Calculated properties

Si(100)-(2×1), with one H on each dimer atom, etch step (*Si)SiCl3 + HCl(g) → *SiH + SiCl4(g) (HCl breaking the last Si-Si back bond; once the site has reacted with 2 HCl), 1.18 nm² cell by ωB97M-V//r2SCAN+rVV10 (remark: r2SCAN+rVV10 missed its lab check on barriers; a lower path may exist; includes a rearrangement after desorption; other bonds change too) -> overall barrier (largest rise from any state to a later one, desorption included) 2.53 eV
alpha-Al2O3 in R-3c, N on O's site next to Si on Al's site, charge 0 by r2SCAN -> Bader charge of O (mean over 2 atoms 3.0 Å from the defect's centre) -1.68 e, Bader charge of Al (one atom 3.2 Å from the defect's centre) 2.51 e, Bader charge of O (one atom 3.3 Å from the defect's centre) -1.68 e, Bader charge of O (one atom 3.5 Å from the defect's centre) -1.68 e
amorphous InGaZnO4 with a surface OH density of 6.9 nm⁻², surface O atom (bonded to H and Ga, and to Sn of the adsorbate; 1.1 Å below the adsorbate-free surface's top heavy atom) beside intact adsorbed Sn(NMe2)4, adsorption density 0.86 nm⁻² by r2SCAN ΔSCF on r2SCAN+rVV10 geometries (remark: its lab check passed, but had no case like this; one small patch, and a learned potential made the glass; the surface is metastable, as it has a lower form; at best metastable, as a reacted form is lower) -> core-level O 1s binding energy (from the vacuum level of the adsorbate-free surface, calibrated to one measured line) 536.49 eV, core-level O 1s binding-energy shift (relative to the substrate's own line) 1.94 eV, initial-state part of the O 1s shift (relative to the substrate's own line) 0.96 eV, final-state (screening) part of the O 1s shift (relative to the substrate's own line) 0.98 eV
α-cristobalite SiO2(101) surface with 4.9 single silanol groups per nm², C atom (in C3H8AlO2; bonded to H, O and 2 C) of the adsorbed product of the step O-AlMe(OiPr)* + H2O → O-Al(OH)(OiPr)* + CH4 (earlier: AlMe2(OiPr) monomer binds at O-H and loses Me as CH4), adsorption density 0.61 nm⁻² by r2SCAN on r2SCAN+rVV10 geometries (remark: the product may have lower forms) -> Bader charge of C (ground state) 0.52 e, Bader charge of C (with the core hole, counting its charge) -0.57 e, adsorbate's gain of Bader electrons with the core hole (which overstates the charge transfer) 0.08
amorphous HfO2 with 6.7 OH per nm², Cl atom (no bond to the surface; accepting 4 H bonds from O) of reacted Si2Cl6 (split into Cl5Si2 (on O) and Cl (with no bond to the surface)), coverage 0.84 per nm² by r2SCAN ΔSCF on r2SCAN+rVV10 geometries (remark: its lab check passed, but had no case like this; one small patch, and a learned potential made the glass; other products may be lower) -> core-level Cl 2p3/2 binding energy (from the vacuum level of the adsorbate-free surface, calibrated to one measured line) 201.99 eV
SiH3Cl on the Si-precovered (16.9 atoms nm⁻²), Si-terminated tetragonal MoSi2(112) surface, simulation cell of 1.24 nm² in the surface plane by RPBE//rev-vdW-DF2 (remark: the same calculation in rev-vdW-DF2 missed its lab check on clean surfaces; the surface itself rearranges; the layer rearranges into a lower form than its reference; the layer has a lower arrangement that the search missed) -> adsorption energy (negative if bound) 0.20 eV, change in adsorption energy from the clean surface (positive if weaker) 0.06 eV
gaseous MoOI2, 10 Pa diluted in 100 Pa N2 by unimolecular rate theory on ωB97M-V//PBE0-D3(BJ) (remark: this method missed its lab check on main-group rates) -> log10 of an upper bound on the total one-step unimolecular decomposition rate in s⁻¹ (100 °C) -26.9, log10 of an upper bound on the total one-step unimolecular decomposition rate in s⁻¹ (200 °C) -18.7, log10 of an upper bound on the total one-step unimolecular decomposition rate in s⁻¹ (300 °C) -13.4, log10 of an upper bound on the total one-step unimolecular decomposition rate in s⁻¹ (400 °C) -9.8
pair of neutral Zr and Tl atoms in vacuum, lowest state identified, spin-unrestricted SCF by scalar-relativistic r2SCAN -> expectation value of S² (2.4 Å apart) 8.76, expectation value of S² (2.6 Å apart) 8.76
*BF3 → *BF2 + *F over Ir(111) by harmonic transition-state theory on rev-vdW-DF2 (remark: this method missed its lab check on barriers) -> log10 of the forward rate constant in s⁻¹ (200 °C) 3.0, log10 of the forward rate constant in s⁻¹ (300 °C) 4.4, log10 of the forward rate constant in s⁻¹ (400 °C) 5.4, log10 of the backward rate constant in s⁻¹ (300 °C, per site at unit coverages) 12.1, log10 of the reaction probability per collision from the gas (300 °C) -8.6
titanium at the (11-22)[1-100] symmetric tilt grain boundary in hcp ruthenium, solute coverage of one atom per 0.95 nm² by RPBE (remark: the same calculation in r2SCAN missed its lab check) -> segregation energy from a substitutional site in bulk Ru (negative if bound) (most stable site) -0.28 eV
ferroelectric t-BaTiO3(001) (P4mm) between (001)-oriented silver plates with no voltage across them, 17 cation planes thick, ending in BaO, fcc Ag strained to fit the film, abrupt single-domain model by PBEsol on r2SCAN+rVV10 geometries (remark: the same calculation in HSE06 missed its lab check; sensitive to the k-mesh) -> electron barrier (interface that the polarization points away from) 1.08 eV, electron barrier (interface that the polarization points toward) 0.39 eV, hole barrier (interface that the polarization points away from) 0.72 eV, hole barrier (interface that the polarization points toward) 1.41 eV
an O vacancy with added NH near the interface of amorphous HfO2 on amorphous In2O3, 1.3 Å into the amorphous In2O3 from interface 1 by r2SCAN (remark: one site in one model; a metastable level in HSE06; the glass itself may hold the carrier; the passivant doesn't stay bonded at the defect; a nearby site is lower; a lower state of another sort isn't counted; includes a wider rearrangement of the stack; its depth differs with its charge; the same calculation in HSE06 missed its lab check) -> transition level above valence band of amorphous In2O3 (+3/+2) 0.73 eV